Calculations on HgBeF4 (Cmcm) with DFT (r2SCAN) yield an incompressibility of 79 GPa.
Calculations on TiVO4 (C2/m) with r²SCAN+U yield an O₂ evolution overvoltage of 0.73 V, a free energy change from *OH to *O of 1.27 eV, an OH* binding free energy ΔG_OH of 0.61 eV and an absolute difference between 1.6 eV and the free energy change of the OH-to-O step of 0.33 eV.
With DFT (r2SCAN), we obtain for Pt4Zn3Al (P4/mmm) a magnetic moment of 0.00 Bohr magnetons per atom.
Calculations on AlSi23C23N (P3m1) with DFT (r2SCAN) yield a formation enthalpy of -0.32 eV per atom.